DFT results

V_O near the a-Al$_{2}$O$_{3}$/a-SiO$_{2}$ interface, 5.4 Å into the amorphous Al2O3 from interface 2, at a site bonded to 2 Al
functional: HSE
remark: one site in one model; a metastable level; the glass itself may hold the carrier; a nearby site is lower; a lower state of another sort isn't counted; includes a wider rearrangement of the stack; not converged with the cell's size; a lower structure may be missing; this method missed its lab check; includes rebonding
optical (vertical) transition level ε$_{opt}$(+1→+2) with respect to the valence band maximum of amorphous Al$_{2}$O$_{3}$: 1.66 eV
reorganization energy in the final charge state, q = +1 → +2: 3.34 eV
ΔQ (+2/+1): 29.1 amu^½ Å